Computed values

When Ir in place of one Si atom 4.9 Å below the Ni/Si-terminated NiSi(111) surface (axes b < a < c) is calculated with r²SCAN+rVV10 on rescaled rev-vdW-DF2 geometries (remark: the same calculation in rev-vdW-DF2 missed its lab check on pure metals), the E_sub (Ir replacing Si, solid Ir and Si as references) is 2.17 eV.
We ran BEEF-vdW on rescaled rev-vdW-DF2 geometries on Ta in place of one Si atom 2.7 Å below the Si-terminated hexagonal MoSi2(10-11) surface (remark: the same calculation in rev-vdW-DF2 missed its lab check on pure metals) and found that its E_sub (Ta replacing Si, solid Ta and Si as references) is 1.29 eV and its energy of the impurity at this site relative to the same kind of site 4.5 Å deep (negative means more stable here) is -0.45 eV.
We ran BEEF-vdW on rescaled rev-vdW-DF2 geometries on the O_Ni defect 3.8 Å beneath the Si-terminated (111) surface of NiSi2 (off-site relaxation of O) (remark: the same calculation in rev-vdW-DF2 missed its lab check on pure metals) and found that its substitutional formation energy (O from H2O(g) − H2(g), Ni to ferromagnetic solid Ni) is 2.23 eV.
When the C_Ru defect 0.3 Å below the Ru(10-11) surface (off-site relaxation of C) is calculated with rev-vdW-DF2 (remark: this method missed its lab check on pure metals), the substitutional defect formation energy (μ_C from gaseous CH4 minus 2 H2, μ_Ru from bulk solid Ru) is 2.31 eV and the energy of the impurity at this site relative to the same kind of site 4.4 Å deep (negative means more stable here) is -2.23 eV.
When the C_Mo defect 2.1 Å below the Mo(110) surface (off-site relaxation of C) is calculated with BEEF-vdW on rescaled rev-vdW-DF2 geometries (remark: the same calculation in rev-vdW-DF2 missed its lab check on pure metals; a host atom moved far off its site), the substitutional defect formation energy (μ_C from gaseous CH4 minus 2 H2, μ_Mo from bulk solid Mo) is 3.25 eV and the energy of the impurity at this site relative to the same kind of site 4.4 Å deep (negative means more stable here) is -0.60 eV.
We ran rev-vdW-DF2 on substitutional Rh at the Ti site 4.7 Å below the Si-terminated C54-TiSi2(111) surface (axes chosen so that a < b < c) (remark: this method missed its lab check on pure metals; the clean surface is partly reconstructed) and found that its E_sub (Rh replacing Ti, solid Rh and Ti as references) is 0.82 eV.
We ran BEEF-vdW on rescaled rev-vdW-DF2 geometries on B substituting for one Ru atom at a depth of 2.1 Å in Al/Ru-terminated RuAl(110) (off-site relaxation of B) (remark: the same calculation in rev-vdW-DF2 missed its lab check on pure metals) and found that its ΔE for host + BH3(g) → host with B in place of one Ru + 3/2 H2(g) + Ru(s) is 0.36 eV and its energy of the impurity at this site relative to the same kind of site 4.2 Å deep (negative means more stable here) is -1.07 eV.
We ran RPBE on rescaled rev-vdW-DF2 geometries on the Sb_Ir defect 0.8 Å beneath the Si-terminated (011) surface of IrSi (Sb relaxes to an off-site position, axes chosen so that b < a < c) (remark: the same calculation in rev-vdW-DF2 missed its lab check on pure metals; metastable, as the impurity lies lower away from the site) and found that its ΔE for host + SbH3(g) → host with Sb in place of one Ir + 3/2 H2(g) + Ir(s) is -0.27 eV.
We ran RPBE on rescaled rev-vdW-DF2 geometries on the Mo_Nb defect 4.6 Å below the Nb(110) surface (remark: the same calculation in rev-vdW-DF2 missed its lab check on pure metals) and found that its E_sub (Mo replacing Nb, solid Mo and Nb as references) is -0.25 eV.
We ran RPBE on rescaled rev-vdW-DF2 geometries on Co in place of one Ir atom 2.2 Å below the stepped Ir(211) surface (remark: the same calculation in rev-vdW-DF2 missed its lab check on pure metals) and found that its substitution energy E_sub (Co from FM bulk Co, Ir to bulk Ir) is -0.17 eV and its energy of the impurity at this site relative to the same kind of site 4.6 Å deep (negative means more stable here) is -0.28 eV.
We ran RPBE on rescaled rev-vdW-DF2 geometries on the Si-terminated CoSi2(111) surface with one Si atom at 4.5 Å depth replaced by O (off-site relaxation of O) (remark: the same calculation in rev-vdW-DF2 missed its lab check on pure metals; the thin clean slab is slightly more stable with its upper planes slid; in this small cell a structure with slid planes lies lower) and found that its O-for-Si substitutional energy with μ(O) = E(H2O, gas) − E(H2, gas) and μ(Si) = E(solid Si) per atom is 3.03 eV.
We ran RPBE on rescaled rev-vdW-DF2 geometries on the W_Rh defect 5.2 Å below the Rh(110) surface (remark: the same calculation in rev-vdW-DF2 missed its lab check on pure metals) and found that its E_sub (W replacing Rh, solid W and Rh as references) is -1.07 eV.